SiMe2(NMe2)2 adsorbed on α-cristobalite SiO2(101) with 4.9 Si-CH3 per nm², coverage 0.61 per nm², intact
functional: r2SCAN+rVV10
surface preparation energy (distortion to the adsorption geometry): 0.05 eV
deformation energy of the adsorbate: 0.03 eV
adsorbate-surface interaction energy E_int at the adsorbed geometry: -0.57 eV
change in nonlocal dispersion energy on adsorption: -0.43 eV